CaB$_2$O$_4$-I was studied in r²SCAN, of the electrons alone, at long wavelengths, where its refractive index equals 1.651 and its birefringence equals 0.129.

Within r2SCAN meta-GGA, CaMgSn [P4/nmm] is found to have a formation energy of -0.63 eV/atom.

LaBC [C2/m] was studied in r²SCAN+rVV10, where its net magnetic moment equals 0.00 μB/atom.

SnTl$_3$KS$_3$ [Cc] was studied in r2SCAN meta-GGA, where its volume equals 29.2 Å³/atom.